Simulation summary

Crystal & Symmetry & Method & ε$_1$ at 633 nm & Im(ε) at 633 nm \\
\hline
PtZn$_5$ & #65 & r²SCAN & -14 & 24 \\
TaRu5Ga4 & P4/mmm & r²SCAN & 11 & 16 \\
AsPdTe & #198 & r²SCAN & 4.4 & 22 \\
Ag$_2$CuZn$_4$ & #12 & r²SCAN & -26 & 19 \\
Heusler GaNi$_2$Sc & - & r²SCAN & 0.01 & 15 \\
Ag$_8$ScZn$_2$ & #12 & r²SCAN & -16 & 20 \\
Mg3Ag2Ga4Al2 & P-3m1 & r²SCAN & -8.1 & 40 \\
GeInZr$_4$ & #124 & r²SCAN & 1.1 & 18 \\
Ir$_2$RuSc$_4$ & #166 & r²SCAN & -1.1 & 13 \\
Hf5Rh4Cu & P4/mmm & r²SCAN & -7.0 & 9.9 \\
CaLa$_3$Zn$_4$ & #123 & r²SCAN & -5.7 & 21 \\
Cr$_2$NiV$_3$ & #123 & r²SCAN & 9.8 & 26 \\
As$_2$GaPd$_8$ & #71 & r²SCAN & -3.5 & 24 \\
Al$_4$CaLuNi$_2$ & #38 & r²SCAN & -0.34 & 17 \\
Al$_5$Se$_8$ & #216 & r²SCAN & 4.9 & 0.15 \\
As$_2$InTe$_3$Y$_6$ & #12 & r²SCAN+rVV10 & 3.7 & 6.7 \\
Au$_2$BiCa$_2$ & #127 & r²SCAN+rVV10 & -2.5 & 24 \\
AgAl$_2$Y & #63 & r²SCAN & 1.8 & 27 \\
AuPt$_2$Sr$_4$ & #166 & r²SCAN & 0.02 & 5.8 \\
B$_4$InSc$_3$ & #47 & r²SCAN & 3.2 & 14 \\
Fe$_5$Si & #65 & r²SCAN & -4.9 & 21 \\
Au$_2$LaPd$_5$ & #139 & r²SCAN & -2.7 & 24 \\
Ag$_6$GeMg$_5$ & #71 & r²SCAN & -18 & 19 \\
LaAg3Ga & Cmcm & r²SCAN & -8.8 & 13 \\